First-principles data

compound & system & theory & remark & isotropic part of the ¹¹⁵In hyperfine interaction [MHz] & ¹¹⁵In dipolar hyperfine coupling T (A∥ = A$_{iso}$ + 2T) [MHz] \\
\hline
c-In$_{2}$O$_{3}$ & Zr$_{In}$–F$_{i}$ pair, charge +1, spin 1/2, on the In site with 6 O at a mean 2.19 Å, about C1 symmetry, nucleus: In with 6 O at 2.11 to 2.33 Å, 2.33 Å from the atom with the most spin & HSE06 hybrid DFT & a lower, rearranged state exists; the isotropic part lacks core polarization & -38.6 & -1.33 \\